Simulation summary

[r2SCAN] yttrium manganese aluminum germanide (YMn2AlGe) (#107): maximum local moment m_max = 3.59 μ_B, net magnetization = 0.00 T, magnitude of the spin polarization at the Fermi level = 0.00 %, ferromagnetic stabilization energy relative to the lowest competing magnetic order = -104 meV per magnetic atom